DFT results

formula	symmetry	case	functional	remark	top zone-centre optical mode [cm⁻¹]
PtAl4Ga	P4/mmm	-	HSE12s	without LO-TO splitting	327
PN₂F₅	P1	pressurized to 1.5 GPa	r²SCAN+D3(BJ)	without LO-TO splitting	2420
CsRbTe₂	Pmc2₁	biaxial ε_∥ = -1%, (001) plane	PET-OMat-S+D3(BJ) (machine-learned potential)	without LO-TO splitting	162
LiSeO₃F	C2/m	-	SevenNet-l3i5+D3(BJ) (machine-learned potential)	without LO-TO splitting	964